First-principles data

[r²SCAN+U] Y3CoO6 (Cmc21): cell volume per atom = 13.3 A^3/atom
[the study of a defect in HSE06 (with r²SCAN's lattice and size correction)] Zn2SnSiAs4 (I-4), Bi on Sn's site: depth of the defect donor level from the conduction band edge (HSE06 hybrid functional) = 0.65 eV, HSE06 acceptor ionisation energy of the defect, measured from the top of the valence band = 1.20 eV, HSE06 trap depth of the deepest defect level, relative to the nearest band edge = 0.65 eV
[r2SCAN] β-Ge3N4 (P63/m), neutral vacant N site (Va_N): vacancy-induced change in total magnetic moment = 1 μB
[r2SCAN] Cd2TiO4(111) slab (Pbam): ionization potential (IP) = 5.88 eV